DFT results

When PH3 adsorbed on H-passivated Si(110) with a single H bonded to every outermost Si atom (1.25 nm² cell) is calculated with r2SCAN+rVV10, the shortest distance from the molecule's P to the surface's H is 3.00 Å.